compound & symmetry & functional & elastic shear modulus [GPa] & Young modulus [GPa] \\
\hline
AuGeLu & #216 & DFT-r2SCAN & 40 & 105 \\
BaMgSnWO6 & R3m & DFT-r2SCAN & 52 & 132 \\
BaO$_3$Ta & #221 & r2SCAN+rVV10 & 103 & 264 \\
O$_{21}$Sr$_9$W$_4$ & #167 & DFT-r2SCAN & 42 & 108 \\
DyMg$_7$ & #139 & DFT-r2SCAN & 21 & 54 \\
silicon disulfide & #43 & r2SCAN+rVV10 & 17 & 41 \\
P$_2$SSc$_2$Y & #71 & DFT-PBEsol & 68 & 165 \\
Na2In2Bi2Sb5As & P21/m & DFT-r2SCAN & 12 & 31 \\